Simulation summary

Crystal; Space group; System; experiment; Functional; Remark; Result
Nb₃Se₂; No. 139; nanosheet, layer count 3; -; DFT-LDA; -; D(E) averaged from about 0.2 eV below to about 0.2 eV above EF 0.396 states/eV per atom
Ta₅Rh; No. 123; (1 1 0) surface, film thickness 4.6 Å; -; hybrid DFT (HSE06); -; D(E) averaged from about 0.2 eV below to about 0.2 eV above EF 1.001 states/eV per atom
ordered Sn₀.₅Ge₀.₅Si₂N₄; No. 82; Si_N⁰ defect (next to 2 Si), 28-atom host supercell, chemical potentials taken from the elemental phases; -; DFT-LDA; doubtful: it includes the strain energy of another functional's geometry; formation enthalpy 6.67 eV
CaTl2Br4; P-1; neutral Tl vacancy, 35-atom cell, from the pure elements; -; DFT-LDA; doubtful: it includes the strain energy of another functional's geometry; formation enthalpy 2.44 eV
TlI₃; No. 62; (0 0 1) surface, film thickness 14.4 Å; -; hybrid DFT (HSE06); -; theoretical band gap Eg 2.66 eV
Mg3RhCu2; -; (110) film, about 9 Å thick, with In for the outermost Mg; -; hybrid DFT (HSE06); doubtful; D(E) averaged from about 0.2 eV below to about 0.2 eV above EF 0.292 states/eV per atom
LaIrGe₂; No. 63; (0 0 1) surface, film thickness 6.6 Å; -; DFT (r2SCAN); -; D(E) averaged from about 0.2 eV below to about 0.2 eV above EF 0.445 states/eV per atom
ordered CdSe₀.₇₅Te₀.₂₅; No. 160; (11-20) surface, film thickness 6.6 Å; -; hybrid DFT (HSE06); -; theoretical Eg (direct) 2.248 eV
Mg₂Au; No. 62; -; -; r²SCAN+SOC; -; D(E) averaged from about 0.4 eV below to about 0.4 eV above EF 0.312 states/eV per atom
Rh₄Cu₂B₃; No. 38; B_Rh⁰ defect (site 3 of 4), 36-atom supercell; -; DFT (PBEsol); -; D(E) averaged from about 0.4 eV below to about 0.4 eV above EF 0.329 states/eV per atom
Mg3N2; Ia-3; -; band gap = 2.8 eV (anti-bixbyite); GW (G0W0@r²SCAN); -; "theoretical largest eigenvalue gap in the neighborhood of the Fermi level 2.897 eV; theoretical energy of the lowest unoccupied state relative to the highest occupied state 2.897 eV"
Ra2AuO3; Immm; -; -; hybrid DFT (HSE06); -; D(E) averaged from about 0.2 eV below to about 0.2 eV above EF 0.060 states/eV per atom
Sc4Pd3Zn; P4/mmm; neutral Pd vacancy (next to 5 Pd, 8 Sc and 1 Zn), 32-atom cell; -; DFT (PBEsol); -; D(E) averaged from about 0.4 eV below to about 0.4 eV above EF 0.794 states/eV per atom
RuCoNi₂; No. 187; (11-20) surface, film thickness 3.8 Å; -; HISS; doubtful: the run may have ended in a false, metastable or unconverged electronic or spin state; "D(E) averaged from about 0.2 eV below to about 0.2 eV above EF 0.226 states/eV per atom; spin polarization near EF -4.15 %; maximum site-projected spin moment 2.328 μ_B"
TaMoRuPt; No. 47; -; -; hybrid DFT (HSE06); -; theoretical band gap Eg 0.00 eV
Bi₆O₃GeS₅; No. 8; two solute atoms far from each other; -; rVV10; doubtful: the reference from which the result counts may be unsound; pair interaction energy (negative = attractive) -0.972 eV